Simulation summary

Q: What does r²SCAN+rVV10 give for C12H4O2S5 (P-1)?
A: The avg. Bader vol. (C) is 10.5 Å^3, the avg. Bader vol. (H) is 6.0 Å^3, the avg. Bader vol. (O) is 18.0 Å^3 and the avg. Bader vol. (S) is 20.8 Å^3.

Task: estimate the r²SCAN+rVV10 result for C8H12N2O4 (P-1).
Answer: avg. Bader vol. (C) 8.5 Å^3, avg. Bader vol. (H) 5.2 Å^3, avg. Bader vol. (O) 16.9 Å^3 and avg. Bader vol. (N) 14.8 Å^3

Q: What does r²SCAN give for intermetallic Nb11Ru (Immm)?
A: The avg. Bader vol. (Nb) is 17.3 Å^3 and the avg. Bader vol. (Ru) is 20.8 Å^3.

Q: What does r²SCAN give for intermetallic Y4Pd12In (Im-3m)?
A: The avg. Bader vol. (Y) is 14.4 Å^3, the avg. Bader vol. (Pd) is 19.4 Å^3 and the avg. Bader vol. (In) is 16.1 Å^3.

Task: estimate the r²SCAN result for the niobium vanadium sulfide Nb3VS6 (P6322).
Answer: avg. Bader vol. (Nb) 13.2 Å^3, avg. Bader vol. (V) 9.9 Å^3 and avg. Bader vol. (S) 21.4 Å^3

Q: What does r²SCAN+rVV10 give for K2LiGeBr5 (Cmc21)?
A: The avg. Bader vol. (K) is 21.4 Å^3, the avg. Bader vol. (Li) is 3.8 Å^3, the avg. Bader vol. (Ge) is 18.1 Å^3 and the avg. Bader vol. (Br) is 39.9 Å^3.

Q: What does r²SCAN give for intermetallic Hf6Zn5In (Immm)?
A: The avg. Bader vol. (Hf) is 17.0 Å^3, the avg. Bader vol. (Zn) is 18.9 Å^3 and the avg. Bader vol. (In) is 23.6 Å^3.

Task: estimate the r²SCAN result for Sc3FeGa3Sn2 (P-62m).
Answer: avg. Bader vol. (Sc) 12.3 Å^3, avg. Bader vol. (Fe) 16.6 Å^3, avg. Bader vol. (Ga) 18.8 Å^3 and avg. Bader vol. (Sn) 31.7 Å^3